[Ru(C$_{3}$H$_{6}$NO$_{2}$)(H$_{2}$O)$_{4}$]²⁺(aq), octahedral, doublet, ligand bound by 1 amine N and 1 carboxyl O; ligand, in any protonation state: β-alaninate by ωB97M-V/SMD//B3LYP-D4 with no outer waters → ligand carboxyl O–Ru Wiberg bond order 0.56, Wiberg bond order of the Ru–N(amine) bond 0.50, lowest Ru–OH2 Wiberg bond index 0.26, max Wiberg BO for Ru–aqua bonds 0.38